DFT results

formula & symmetry & functional & V/N [Å³/atom] \\
\hline
PbSn2ZnSe2S2 & Cm & MACE-MPA-0 (machine-learned potential) & 27.6 \\